Calculated properties

PET-OMat-S (machine-learned potential) predicts that rhombohedral NiAu5Sn6 intermetallic in R-3 has a compression modulus of 77 GPa.
rVV10 predicts that monoclinic ScSeF in C2/m (+2.25% equibiaxial strain in (001), other strain components zero) has a lowest zone-centre optic mode frequency (negative when imaginary) of 81.85 1/cm.
r2SCAN predicts that Mg2Al5In in C222 has an average DOS within approximately ±0.4 eV of the Fermi level of 0.361 states/eV per atom, a maximum phonon frequency at Γ (simulation cell) of 303.2 1/cm and an energy of mixing ΔE_mix (reference states: MgIn3 and MgAl3, both in space group I4/mmm) of 43.52 meV/atom.
evGW@r2SCAN gives MgCdZnS3 in P1 a calculated electronic band gap of 3.98 eV.
r2SCAN predicts that orthorhombic In5NP3As in Imm2 (under uniaxial strain of -2% in the [100] direction) (remark: without LO-TO splitting) has a top zone-centre optical mode of 412 1/cm.
TPSS predicts that L10 VIr in P4/mmm (+3.6% shear strain between [110] and [001]) has a calculated electronic band gap of 0.00 eV.
LDA gives rhombohedral In2SiS in R-3m an average DOS within approximately ±0.2 eV of the Fermi level of 0.435 states/eV per atom and an average Fermi velocity of 7.701 10⁵ m/s.
r2SCAN+D3(BJ) predicts that HfZr2S4Se2 in P-3m1 has a unit-cell parameter a of 3.694 Å, a unit-cell edge length c of 17.91 Å, a density of 5.078 g/cm3 and an average nearest-neighbour interatomic distance of 2.583 Å.